Simulation summary

[LDA] beta-gallium selenide, Ag incorporated on the Se sublattice (AgSe), 1-in-16 replacement (remark: doubtful): calculated widest gap near the Fermi level = 0.395 eV; vs measured: undoped GaSe (hexagonal, P63/mmc): band gap = 2.04 eV
[HSE06] tetragonal Ta2Nb2Mn in I4/mmm, No. 139, Sc incorporated on the Ta sublattice (ScTa), 1-in-10 replacement (remark: doubtful: it includes the strain energy of another functional's geometry): substitution energy = 1.0 eV
[TM] orthorhombic MgScPt4Si2 in Amm2, No. 38, neutral Mg antisite on the Si site (MgSi) (9-fold site), 24 atoms per supercell, pure elements as reference (remark: doubtful: it includes the strain energy of another functional's geometry): formation energy = 1.1 eV
[HSE06] orthorhombic Ti3Ir in Immm, No. 71: density of states within about 0.2 eV of the Fermi level = 0.772 states/eV per atom, mean Fermi velocity = 3.519 10⁵ m/s
[r2SCAN] hexagonal AmCl3 (americium(III) chloride) in P6_3/m, No. 176, (0001)-oriented surface, 8.2 Å thick film: largest spin moment on one atom = 6.109 μB
[HSE03] Zr3B4 in Immm: density of states within about 0.4 eV of the Fermi level = 0.382 states/eV per atom
[LDA] hexagonal CuGe in P6_3/mmc, No. 194, (10-10)-oriented surface, 13.1 Å thick film (remark: doubtful: it includes the strain energy of another functional's geometry): surface energy = 1.3 J/m²
[PBEsol] tetragonal La8As5P in I-4, No. 82: density of states within about 0.4 eV of the Fermi level = 0.824 states/eV per atom
[HSE06] trigonal MgZn5SeTe5 in P3m1, No. 156, neutral interstitial Zn (Zn_i), 36 atoms per supercell, pure elements as reference (remark: doubtful: it includes the strain energy of another functional's geometry): formation energy = 2.2 eV
[HISS] monoclinic Y4GaAsS2 in P2/m, No. 10, O incorporated on the S sublattice (OS) (site 2 of 2), 1-in-8 replacement: density of states within about 0.4 eV of the Fermi level = 0.203 states/eV per atom
[PBEsol] orthorhombic FeCoNi6B4 in Amm2, No. 38: density = 8.316 g/cm³, mean distance to the nearest neighbour = 2.101 Å, lattice constant a = 4.182 Å, lattice constant b = 6.985 Å, lattice constant c = 6.974 Å, mean distance from Co to its 15 nearest neighbours = 2.439 Å
[HSE06+D3(BJ)] trigonal W3MoS7Te in P3m1, No. 156, Bi incorporated on the Te sublattice (BiTe), 1-in-4 replacement: substitution energy = 1.4 eV